First-principles data

* monoclinic Sr4AsP3F4 (#8): r2SCAN average nearest-neighbor distance around As (CN = 2) 2.405 Å, average nearest-neighbor distance around P (CN = 2) 2.287 Å